Calculated properties

Within r2SCAN meta-GGA, tetragonal PtRu$_{4}$Nb$_{3}$ (space group I4/mmm) (remark: doubtful: it includes the strain energy of another functional's geometry) is found to have a formation energy of -0.27 eV per atom. Within SOGGA11, rhombohedral ZnHg$_{3}$CdTe$_{5}$ (space group R3m) is found to have a formation energy of -0.35 eV per atom. Within GGA-PBEsol, tetragonal Pb$_{4}$MnNi$_{3}$La$_{2}$ (space group P$\bar{4}$m2) (remark: not the ground state) is found to have a formation energy of -0.19 eV per atom. Within r2SCAN meta-GGA, Au2AgCu2Zn2 (space group C2/m) is found to have a formation energy of -0.10 eV per atom. Within r2SCAN meta-GGA, monoclinic ScLuY$_{2}$S$_{6}$ (space group C2/m) (remark: doubtful: it includes the strain energy of another functional's geometry) is found to have a formation energy of -2.34 eV per atom. Within r2SCAN meta-GGA, TiWMn4 (space group P-3m1) (remark: doubtful: a missing or small moment may come from starting with too little spin, or none) is found to have a formation energy of 0.11 eV per atom. trigonal HgZn$_{5}$S$_{4}$Se$_{2}$ (space group P3m1) was studied in r2SCAN meta-GGA, where its formation energy equals -0.79 eV per atom. Within PET-MAD-S 1.6 (machine-learned potential), cubic CaMgRb$_{2}$F$_{6}$ (space group Fm$\bar{3}$m) is found to have a formation energy of -3.67 eV per atom. monoclinic GaAlOs$_{4}$La$_{4}$ (space group C2) was studied in PET-OMat-S (machine-learned potential), where its formation energy equals -0.28 eV per atom. Within vdW-DF-cx, monoclinic ZrHfSe$_{2}$Te$_{2}$ (space group Cm) (remark: doubtful: it includes the strain energy of another functional's geometry) is found to have a formation energy of -1.14 eV per atom. hexagonal HfCsCl$_{3}$ (space group P6$_{3}$/mmc) was studied in r2SCAN meta-GGA, where its formation energy equals -1.82 eV per atom. Within GGA-PBEsol, orthorhombic Co$_{6}$WTa$_{5}$ (space group Immm) is found to have a formation energy of -0.16 eV per atom. TaV2C2 (space group Cmc21) was studied in MS-B86bl (remark: doubtful: it includes the strain energy of another functional's geometry), where its formation energy equals -0.50 eV per atom. orthorhombic MoV$_{2}$Ge (space group Ama2) was studied in SevenNet-0 (machine-learned potential), where its formation energy equals -0.35 eV per atom. Within r2SCAN meta-GGA, NbWAl10 (space group P312) is found to have a formation energy of -0.22 eV per atom. tetragonal CdMnSc$_{2}$C (space group P4/mmm) was studied in r2SCAN meta-GGA (remark: not the ground state; doubtful), where its formation energy equals -0.37 eV per atom. Within SCAN, tetragonal SnAlFe (space group I4mm) is found to have a formation energy of 0.06 eV per atom. Within TM, rhombohedral TaB$_{3}$ (space group R$\bar{3}$m) is found to have a formation energy of -0.54 eV per atom. triclinic Al$_{2}$AgCuS$_{2}$Te$_{2}$ (space group P1) (P1 order with 58% unlike pairs) was studied in AM05 (remark: doubtful: it includes the strain energy of another functional's geometry), where its formation energy equals -0.44 eV per atom. rhombohedral Pt$_{4}$Mo (space group R$\bar{3}$m) was studied in MACE-MPA-0 (machine-learned potential), where its formation energy equals -0.15 eV per atom. Ti4C3Bi (space group R-3m) was studied in PET-OMAD-S (machine-learned potential), where its formation energy equals -0.79 eV per atom. monoclinic HgCd$_{4}$S$_{3}$Te$_{2}$ (space group Cm) was studied in MACE-MPA-0 (machine-learned potential), where its formation energy equals -0.48 eV per atom. monoclinic LaBaBS$_{4}$ (space group C2/m) was studied in r2SCAN meta-GGA, where its formation energy equals -1.85 eV per atom. trigonal Pt$_{2}$RhMo$_{3}$ (space group P3m1) was studied in GGA-PBEsol, where its formation energy equals 0.02 eV per atom.